DFT results

Q: What does DFT (r2SCAN) give for V$_2$GeN (P6$_3$/mmc)?
A: The shear modulus μ is 84.2 GPa, the Young's modulus of elasticity is 215 GPa, the Poisson coefficient is 0.28, the density is 6.58 g cm⁻³, the bulk modulus B is 160 GPa and the elastic anisotropy (universal index) is 0.23.

Q: What does r2SCAN+rVV10 shifted to the HSE06 gap give for Ba(OH)$_2$·H$_2$O (Pmc2$_1$)?
A: The absorption threshold for vertical transitions at α = 1 μm⁻¹ is 6.56 eV, the calculated offset of the absorption onset above the band gap is 0.43 eV, the absorption threshold for vertical transitions at α = 10 μm⁻¹ is 7.69 eV, the direct optical absorption coefficient α at λ = 589 nm is 0.00 per μm and the theoretical maximum power conversion efficiency of a 0.5 μm thick solar cell from direct absorption is 0.0 %.

Task: estimate the DFT (r2SCAN) result for ScTiGe (P4/nmm).
Answer: ΔE$_f$ -0.80 eV/atom

Task: estimate the DFT (r2SCAN) result for Pd$_6$CaSi$_4$ (P-6m2).
Answer: worst-axis resistivity scaling figure of merit ρ$_0$ × λ 24.1 ×10⁻¹⁶ Ω m²

Task: estimate the DFT (r2SCAN) result for GaZn$_2$Mg$_3$ (P4/mmm).
Answer: interband part of Im ε(ω) at a photon energy of 0.5 eV 148, interband part of Im ε(ω) at a photon energy of 0.75 eV 74, interband part of Im ε(ω) at a photon energy of 1 eV 39, interband part of Im ε(ω) at a photon energy of 1.25 eV 20, interband part of Im ε(ω) at a photon energy of 1.5 eV 12 and interband part of Im ε(ω) at a photon energy of 2 eV 5.8

Q: What does DFT (r2SCAN) give for Zn$_4$Ag$_2$Ca$_3$ (C2/m)?
A: The reflectivity at 450 nm is 64 %, the reflectivity at 550 nm is 71 %, the reflectivity at 633 nm is 71 % and the reflectivity at 650 nm is 71 %.

Q: What does DFT (r2SCAN) give for CaC$_2$ (calcium dicarbide) (R-3m)?
A: The shortest C–C distance is 1.25 angstrom and the NN Ca–C separation is 2.60 angstrom.

Task: estimate the r2SCAN+rVV10 result for La$_4$AsTe$_2$S (P2/m).
Answer: bandgap calculated with spin–orbit coupling (SOC) 0.00 eV

Task: estimate the DFT (r2SCAN) result for FeRu2Ir9 (P4/mmm).
Answer: cell volume per atom 13.9 A^3/atom

Task: estimate the hybrid DFT (HSE06) result for LiGaCl4 (P21/c).
Answer: calculated VBM–CBM gap 6.06 eV

Task: estimate the DFT (r2SCAN) result for Y3P2Se (Immm).
Answer: intraband plasma frequency 4.24 eV, rms Fermi velocity ⟨v_F²⟩^(1/2) 7.93 ×10⁵ m/s, product of electrical resistivity ρ and carrier mean free path λ 22.2 ×10⁻¹⁶ Ω m², lowest free-carrier plasma energy 4.04 eV, maximum plasma frequency 4.46 eV and ρ$_{0λ}$ along the best axis 20.8 ×10⁻¹⁶ Ω m²

Q: What does DFT (r2SCAN) give for Ti$_8$C$_3$N (P6$_3$mc)?
A: The electronic density of states at the Fermi level N(E$_F$) is 0.58 per eV per atom.